{"compound": "triclinic C₂₀H₁₄F₂O₃", "space_group": "P1̄, #2", "method": "r2SCAN+rVV10", "Bader volume averaged over C sites [Å^3]": 10.1, "Bader volume averaged over H sites [Å^3]": 6.3, "Bader volume averaged over O sites [Å^3]": 14.5, "Bader volume averaged over F sites [Å^3]": 16.6}